First-principles data

Q: What does r²SCAN give for SnGeO₄(001) surface in P2/c (thickness t = 5.1 Å) (remark: doubtful: it includes the strain energy of another functional's geometry)?
A: The specific surface energy is 1.2 J m-2.

Task: estimate the PBE+D3(BJ) result for SnPtS2Se2 in C2/m.
Answer: mean interlayer spacing ⟨d⟩ 5.737 Å

Q: What does PBE+D3(BJ) give for Zr₂Se₃Te in Cm?
A: The lattice parameter a is 14.06 Å, the lattice parameter b is 3.759 Å, the length of lattice vector c is 6.538 Å, the mass density is 5.928 g/cc, the mean nearest-neighbour (NN) spacing is 2.712 Å and the ∠(a, c) of the conventional cell is 117.5 degrees.

Task: estimate the r²SCAN result for AlGa₃P₄ in P-43m.
Answer: largest normal-mode wavenumber at the simulation cell's Brillouin-zone center 433.1 cm^-1 and enthalpy of mixing ΔH_mix from the F-43m end members AlP and GaP 2.672 meV atom⁻¹